DFT-PBEsol predicts that SrBi$_{2}$Te$_{4}$ (space group R$\bar{3}$m) has a pressure coefficient of the mean refractive index of 174.93 10⁻³ per GPa, a maximum stress-optic coefficient of 237.26 per TPa, a maximum acousto-optic figure of merit M$_{2}$ for longitudinal waves of 3669.51 10⁻¹⁵ s³/kg and a largest Brillouin scattering figure of merit n⁷p²/ρv of 98489.2 10⁻⁹ m² s/kg.